Simulation summary

crystal & system & method & remark & mean initial-state O 1s binding-energy shift (of the 11 bonded to 2 Ga and 1 Zn, relative to the mean of all) [eV] & mean initial-state O 1s binding-energy shift (of the 4 bonded to 1 Ga and 2 Zn, relative to the mean of all) [eV] & mean initial-state O 1s binding-energy shift (of the 3 bonded to 1 Ga and 3 Zn, relative to the mean of all) [eV] & mean initial-state O 1s binding-energy shift (of the 9 bonded to 2 In and 1 Ga, relative to the mean of all) [eV] & mean initial-state O 1s binding-energy shift (of the 5 bonded to 2 In, 1 Ga and 1 Zn, relative to the mean of all) [eV] & mean initial-state O 1s binding-energy shift (of the 7 bonded to 2 In and 1 Zn, relative to the mean of all) [eV] \\
\hline
amorphous InGaZnO4 of low density (4.75 g/cm³) & 96 O atoms, defect-free, quenched sample 3 & r²SCAN & not checked against measurements; a learned potential made the glass & 0.10 & -0.30 & 0.27 & -0.02 & 0.29 & -0.23 \\